MgHgSe2 (space group R3m) by DFT-r2SCAN -> electron band mass 0.08 m_0
Pb3O4 (space group Pbam) by DFT-HSE06 -> electron band mass 0.47 m_0
Hg3AsI3 (space group Pm) by WC (remark: doubtful: the gap is so narrow that the bands may be inverted) -> electron band mass 0.05 m_0
RbLi2AsCl6 (space group R-3) by mBEEF -> electron band mass 1.62 m_0
CsGeSbBr6 (space group P312) by DFT-r2SCAN -> electron band mass 0.71 m_0
Cd4MgSTe4 (space group Cm) by DFT-PBEsol -> electron band mass 0.09 m_0
Mg3P2O8 (space group Cmce) by DFT-r2SCAN -> electron band mass 0.44 m_0
RbCaSbCl6 (space group P312) by DFT-r2SCAN -> electron band mass 1.24 m_0